First-principles data

We ran PBEsol on orthorhombic ordered Al0.5Ga0.5P0.5As0.5 (space group No. 26) and found that its atomic volume is 22 Å³ per atom.
When orthorhombic calcium zinc copper oxide CaZnCu4O6 (space group No. 25) is calculated with PBE, the atomic volume is 12 Å³ per atom.